Computed values

- Zr$_2$WRe$_3$ (space group P6$_3$/mmc): the RPA on the bulk modulus (on r²SCAN's orbitals) RPA bulk modulus 250 GPa